Al2Sc (Fd-3m), free-standing 1.96 nm thick (111) film, 17 atomic layers, both faces Al-terminated and cut 1.64 Å above the next Sc layer, 300 K, current along [1-21] by DFT (r2SCAN) (remark: not checked against measurements) → ballistic conductance per width (Fermi level shifted by -0.2 eV) 13.2 G₀/nm, ballistic conductance per width (Fermi level shifted by -0.1 eV) 12.1 G₀/nm, ballistic conductance per width (Fermi level shifted by +0.1 eV) 8.97 G₀/nm, ballistic conductance per width (Fermi level shifted by +0.2 eV) 9.20 G₀/nm